Computed values

| Formula | Symmetry | System | Theory | Remark | Result |
|---|---|---|---|---|---|
| GaAs(110) passivated with one OH group on every outermost Ga and one H atom on every outermost As | - | band of the bend of OH bonded to Ga (mixed with the rock of CH3 bonded to Si; the lower in wavenumber of 2 such; 2 modes per cell) at the reacting site after the step O-H* + SiMe3(NMe2) → O-SiMe3* + HNMe2, 1.4 nm² cell | rev-vdW-DF2 | the product may have lower forms | intensity-weighted mean harmonic frequency 822 cm^-1 |
| gas-phase dissociative ionization e⁻ + Sn(iPr)(NMe2)2 → Sn(iPr)(NMe2) + NMe2⁺ (rearranged) + 2 e⁻ | - | - | PBE0-D3(BJ)//ωB97X-D3(BJ) | not checked against measurements | thermodynamic threshold (T = 0 K) 6.98 eV |
| beta-silicon nitride | - | O-Al pair (O_N–Al_Si), on the N site with 3 Si neighbours at a mean 1.73 Å, net spin 1 μB at charge -1 and 0 μB at charge -2 | r²SCAN + one-dimensional multiphonon theory with HSE06 coupling | one charge is never the lowest (negative U); the pair isn't bound at some charges; such values missed their lab check badly, and real capture can be far faster | direct multiphonon electron capture cross-section at room temperature, charge state -1 1.4e-18 cm² |
| Se-doped SiGe (F-43m, 6.25% of Ge sites substituted, 1.5×10²¹ cm⁻³) | - | ordered alloy, periodic array of neutral dopants, at the undoped r2SCAN lattice, no spin-orbit coupling | r2SCAN | not checked against measurements; its carriers are neither clearly free nor bound | energy shift of the top of the valence band on doping, with the cores of the host atoms lined up -0.189 eV; spectral weight retained by the valence band edge 94 %; selenium character of the valence band edge 3.4 % |
| 2H-aluminum nitride | - | Sb substituting for N (Sb_N), net spin 2 μB at charge +2 and 1 μB at charge +1 | HSE06 | the spin is unsure | offset ΔQ of the potential energy curve minima for charge states +2 and +1 1.32 amu^½ Å; largest atomic displacement between the +2 and +1 charge states 0.09 Å |
| hexagonal gallium(III) nitride | - | Pd substituting for Ga (Pd_Ga), charge -1, spin 1, about Cs symmetry, nucleus: N with 3 Ga at 1.87 to 1.91 Å and 1 Pd at 2.15 Å, 2.15 Å from the atom with the most spin, mean of 2 alike | DD-PBE0 on HSE06 geometries | - | ¹⁴N isotropic hyperfine coupling constant 4.48 MHz; dipolar hyperfine coupling T of ¹⁴N (A∥ = A_iso + 2T) 2.28 MHz; ¹⁴N nuclear quadrupole coupling constant -0.99 MHz; integrated spin magnetization in the atom's Voronoi volume 0.116 electrons |
| initially clean Si(111)-(2×2) adatom–rest-atom surface after adsorption of 7.8 F atoms per nm² | - | reaction HF(g) → F(surface) + 1/2 H2(g), 1.53 nm² cell | RPBE//r²SCAN+rVV10 | r2SCAN+rVV10 missed its lab check on metals; a rebuilt layer, which a real surface needn't reach | mean ΔE_rxn from zero up to this coverage -1.55 eV |
| TiB2 | P6/mmm | Mn migration by the vacancy mechanism, on Ti's site, paired with a vacancy of Ti | PBEsol on r²SCAN geometries | not checked against measurements; may not be converged with the cell's size | solute–vacancy binding enthalpy at 0 K (positive when the pair is bound) 0.36 eV |
| clean (0001) surface of ruthenium | - | loss peak (mostly the symmetric C-H stretch of CH3 bonded to C) in the infrared difference spectrum (after less before, reacting groups only, field normal to the surface, 20 cm-1 line width) of the step Et* → CH2=CH2* + H* (earlier: Et is adsorbed alone), 1.0 nm² cell | r²SCAN+rVV10 | such values missed their lab check in r2SCAN+rVV10; the product may have lower forms | ω_harm 2993 cm^-1 |
| a free-standing (010) film of 6 cation layers cut from polar orthorhombic (Pca21) ZrO2 | - | polar axis c, with 2 HF taken up on each face per 27 Å² cell | one-shot HSE06 on r²SCAN+rVV10 orbitals and geometries | not checked against measurements; the bare film is only metastable | reaction energy per HF taken up by the bare film (negative if exothermic) -2.153 eV |
| amorphous In-Zn mixed oxide with a molar In-to-Zn ratio of 1:5 | - | O atom (bonded to 1 In and 3 Zn; to 1 In and 2 Zn without the defect; 3.12 Å from the defect) at an O vacancy (charge 0; the missing O was bonded to 1 In and 3 Zn; nearest metals Zn at 1.7 Å, In at 1.8 Å, Zn at 2.1 Å, Zn at 2.2 Å and Zn at 3.2 Å) | LAK on r²SCAN geometries | such values missed their lab check; a learned potential made the glass; includes a lasting rearrangement of the glass | nuclear quadrupole coupling constant C_Q of ¹⁷O 3.76 MHz |
| the aqueous cleavage of the In-O bond of In(OH)F(H2O)-OIn(OH)2(H2O) (a cluster model of In2O3) by water | - | 3 further explicit waters, in pure water, hydrolysis | LC-ωPBE-D3(BJ)/SMD//B3LYP-D4 | this method missed its lab check; the metal has fewer neighbors than in many solids, so may react far more easily than its film; the metal may hold too few waters; ωB97M-V's barriers on metals are below measured ones; forms with a further bridge, which can be much lower, were left out | Gibbs free energy barrier at 25 °C (largest rise from the reactants or any preceding minimum) 33.9 kJ mol⁻¹; log10 of the Eyring rate constant per bond (s⁻¹) in pure water at 25 °C 6.8 |